## bare NiSi(010), in the setting Pnma, whose b is the shortest axis, surface Ni atom (bonded to 4 Si, and to C of the adsorbate; 0.3 Å above the adsorbate-free surface's top heavy atom; one of 2 alike) beside intact adsorbed dicobalt hexacarbonyl tert-butylacetylene, coverage 0.44 per nm²
PBEsol ΔSCF on r²SCAN+rVV10 geometries results
remark: its lab check passed, but had no case like this; the thin slab distorts; the surface is metastable, as it has a lower form; partly dissociated, with a bond stretched by over 18%; a bond of the surface opens
EB(Ni 2p3/2) − EB(substrate Ni 2p3/2): -0.44 eV

## bare (111)-oriented nickel surface, surface Ni atom (bonded to 9 Ni, and to C and Co of the adsorbate; 0.1 Å above the adsorbate-free surface's top heavy atom) beside the adsorbed product of the step CoCp(CO)2 → Co(C5H5)(CO)* + CO*, coverage 1.20 per nm²
RPBE ΔSCF on r²SCAN+rVV10 geometries results
remark: its lab check passed, but had no case like this; the product may have lower forms; about the mean of a spin-split line
EB(Ni 2p3/2) − EB(substrate Ni 2p3/2): 0.10 eV

## bare (110)-oriented molybdenum surface, Ni atom (in C10H9Ni; bonded to 4 C, and to 4 Mo of the surface) of reacted NiCp2 (split into C10H9Ni (on Mo) and H (on Mo)), coverage 0.89 per nm²
r²SCAN ΔSCF on r²SCAN+rVV10 geometries results
remark: not checked against measurements; other products may be lower; less sure for a transition metal in a compound
XPS chemical shift of Ni 2p3/2 vs. Ni bonded to 4 C in Ni(CO)4(g) (adsorbate-free surface work function added): -3.98 eV
nickel 2p3/2 chemical shift (initial-state part, relative to nickel bonded to 4 C in Ni(CO)4 vapour, after adding the work function of the surface without adsorbates): -1.30 eV
final-state (FS) term of the Ni 2p3/2 CLS (ref. Ni bound to 4 C in Ni(CO)4 gas, adsorbate-free surface WF added): -2.68 eV

## dimerized Si(100) (2×1) fully covered by OH/H pairs, one per dimer, with the OH groups in line along one side of the row, Ni atom (in C10H10Ni; bonded to 8 C) of reacted NiCp2 (inserted into a surface Si-Si bond), coverage 0.85 per nm²
HSE06 ΔSCF on r²SCAN+rVV10 geometries results
remark: not checked against measurements; the surface is metastable, as it has a lower form; other products may be lower; less sure for a transition metal in a compound
Ni 2p3/2 CLS relative to Ni coordinated to 4 C in an isolated Ni(CO)4 molecule: -3.20 eV